Calculated properties

compound	symmetry	case	method	remark	result	expt.
Ti3Zn	Pm-3m	on the lattice of Ti3Au	DFT (PBEsol)	-	B0 101 GPa	-
ZnCr3N	No. 221	-	DFT (PBEsol)	-	atomic volume 10.7 Å³ per atom	-
Ni2Ir2GeSi	No. 187	-	MACE-MPA-0 (machine-learned potential)	-	atomic volume 12.7 Å³ per atom	-
CeFeCoGe2	I-4m2	+2% biaxial strain in the (001) plane	DFT (PBEsol)	-	E_strain 9.682 meV per atom; half-trace of the in-plane stress tensor (compression negative) 4.952 GPa	-
PbVO3	P4mm	spins alternating (100) planes	DFT (PBE)	-	maximum site-projected spin moment 1.039 μ_B	-
NiPdPt2Si4	No. 6	-	DFT (PBEsol)	-	density of states within about 0.2 eV of the Fermi energy 0.261 states/eV per atom	-
antiperovskite InLa3N	-	(001) plane strained biaxially by -3%, remaining dimensions unchanged	r2SCAN meta-GGA	without LO-TO splitting	ω_max(Γ) 346 cm⁻¹	-
GaIn2BiS6	No. 146	-	BLYP	-	orientationally averaged effective hole mass (harmonic average) 0.765 m_0	-
ordered Ge0.75Si0.25O2	No. 65	(100) plane strained biaxially by +1.5%, remaining dimensions unchanged	DFT (PBE)	-	wavenumber of the lowest-lying optical phonon at the Brillouin zone centre (negative if imaginary) 172.7 cm⁻¹; direction-averaged optical dielectric constant 4.415; zero-frequency electronic refractive index (directional average) 2.101	-
AlGaInSb3	No. 156	-	DFT (PBE)	-	heat of formation -0.13 eV atom⁻¹	-
ZrZn2SiO6	No. 146	-	MACE-MPA-0 (machine-learned potential)	-	B0 186 GPa	-
FeCoC2O6	R-3	-0.8% biaxial strain in the (0001) plane	DFT-LDA	-	net spin moment 0.70 μB per atom	-
TiZr3O8	P-4m2	-	DFT (PBE)	-	ρ 5.549 g/cm3; average nearest-neighbor distance 2.033 Å; unit-cell edge length a 3.570 Å; lattice parameter c 10.55 Å; ⟨dNN⟩ (Ti site, 4-fold coordination) 1.990 Å	-
Zr2CaBaO6	No. 123	P4/mmm (form 2) before relaxation	DFT (PBEsol)	-	energy per atom referenced to form 1 in space group P4/mmm -4.54 meV per atom	-
Rh5Y	No. 191	-	DFT (PBEsol)	-	density of states within about 0.2 eV of the Fermi energy 1.245 states/eV per atom	-
CsSnIBr2	P4/mmm	-1% uniaxial strain along [110]	PET-MAD-S 1.6 (machine-learned potential)	-	atomic volume 42.1 Å³ per atom	-
GaTlPAs	No. 25	under uniaxial strain of +1% in the [001] direction	DFT (PBEsol)	-	maximum first-shell Ga–neighbour separation r_max 2.469 Å; mean ε_trans -0.335 %	-
edgarbaileyite (Hg6Si2O7)	-	under uniaxial strain of +1.6% in the [100] direction	PBE+D3(BJ)	-	orientationally averaged effective hole mass (harmonic average) 0.758 m_0; E_strain 1.944 meV per atom; σ_uniaxial (tensile > 0) 2.328 GPa	-
vanadium(IV) sulfide	-	atomically thin sheet, uniaxial strain εyy = +1.5%, y in-plane and ⊥ shortest lattice vector	PET-OMat-S (machine-learned potential)	-	E_strain 1.670 meV per atom; uniaxial stress as force per unit width (positive for tension) 1.156 N/m	-
W2Si3C5	No. 119	(001) in-plane biaxial strain of -3%	r2SCAN meta-GGA	-	atomic volume 11.0 Å³ per atom	-
AlGa2YN4	No. 6	-	revTPSS	-	orientationally averaged effective hole mass (harmonic average) 1.742 m_0	-
PbLi2GeTe4	No. 82	-	SevenNet-0+D3(BJ) (machine-learned potential)	-	Hill shear modulus 2.80 GPa; Hill Young's modulus EH 8.10 GPa; single-crystal elastic constant C11 26.95 GPa; single-crystal elastic constant C12 24.55 GPa; single-crystal elastic constant C13 24.21 GPa; single-crystal elastic constant C33 35.37 GPa	-
Pt2Mo	No. 71	[001]–[010] shear strain: +3%	CHGNet 0.3.0 (machine-learned potential)	-	E_strain 1.191 meV per atom; shear stress 0.998 GPa	-
copper scandium oxide	No. 187	-	DFT (PBEsol)	-	heat of formation -2.08 eV atom⁻¹	-
HfZrN2	P4/mmm	-	DFT (PBEsol)	-	density of states within about 0.2 eV of the Fermi energy 0.299 states/eV per atom; Fermi velocity averaged over the Fermi surface 10.45 10⁵ m/s; Hill shear modulus 169.0 GPa; Hill Young's modulus EH 422.2 GPa; single-crystal elastic constant C11 502.3 GPa; single-crystal elastic constant C12 238.5 GPa	-
CdSn2SeTe2	No. 11	-	PET-OMat-S (machine-learned potential)	-	heat of formation -0.34 eV atom⁻¹	-
B3 zinc monoxide	-	(111) in-plane biaxial strain of -0.5%	HSE06 hybrid DFT	-	calculated smallest valence-to-conduction band gap at the same k-point 2.307 eV	unstrained ZnO (zinc blende, F-43m): band gap = 3.27 eV
In3Ga2AlN6	Cm	-0.5% uniaxial strain along [001]	DFT-LDA	-	electron effective mass m* 0.08 m_0	-
ordered Zr0.5Ti0.5N	No. 12	-	DFT (PBEsol)	-	heat of formation -1.90 eV atom⁻¹	-
Ti2CaBaO6	No. 225	-	DFT-LDA	-	atomic volume 11.8 Å³ per atom	-
rutile-type zinc(II) fluoride	-	[001]–[100] shear strain: +2.25%	r2SCAN meta-GGA	-	wavenumber of the lowest-lying optical phonon at the Brillouin zone centre (negative if imaginary) 57.69 cm⁻¹; direction-averaged optical dielectric constant 2.417; zero-frequency electronic refractive index (directional average) 1.555	unstrained ZnF2 (rutile, P42/mnm): refractive index = 1.497 (single crystal)
ScIn3O6	No. 146	same cell size and shape as In3GaO6	DFT-LDA	-	calculated bandgap energy 2.13 eV	-